Computed values

formula; space group; method; average interband ε₂ between 800 and 2500 nm
GaAu₆Ca; No. 123; r2SCAN; 47
Zn₄CdSc₅; No. 123; r2SCAN; 13
V2SnC; R-3m; r2SCAN; 42
La₃SiN; No. 127; r2SCAN+rVV10; 19
Ga₃Ru₂NiSc₃; No. 189; r2SCAN; 48
La2MoC2; Pnma; r2SCAN; 22
SnGa₆Mg; No. 123; r2SCAN; 101
Cu₃Zr₄; No. 139; r2SCAN; 37
SrMg4Si2; P42/mnm; r2SCAN; 22
Y5Sb4Se; I4/mmm; r2SCAN+rVV10; 5.0
Al₂Pd₈B; No. 12; r2SCAN; 39
InAu₃Ag₄; No. 12; r2SCAN; 30
CuAcLaS₄; No. 11; r2SCAN; 0.43
SnHf₄Te₅; No. 12; r2SCAN+rVV10; 12
ZnYSi; No. 194; r2SCAN; 16
TaTiSi₂As₂; No. 99; r2SCAN; 17
CuRh₂Sr₃; No. 167; r2SCAN; 15
Sc2MnAlC; P4/mmm; r2SCAN; 20
W₂B₃; No. 44; r2SCAN; 35
Pt₃Pd₄Mo₂; No. 2; r2SCAN; 75
Zr2TiPdN; P4/mmm; r2SCAN; 26
Co₆TiSi₆; No. 191; r2SCAN; 33
Co₃ScSi₇; No. 167; r2SCAN; 19
Al₄Ga₂Zn; No. 166; r2SCAN; 80
BiTi; No. 129; r2SCAN+rVV10; 20
Ir₂NiCr; No. 139; r2SCAN; 61
NiAsP; No. 31; r2SCAN; 17
SnIn₂Pt₂IrY₃; No. 38; r2SCAN; 23
Au₅Sb; No. 65; r2SCAN; 48
GaZn₄Ag₈; No. 12; r2SCAN; 33
Ti4C2As; Cmcm; r2SCAN; 35
LiLaSb2; P4/nmm; r2SCAN+rVV10; 9.9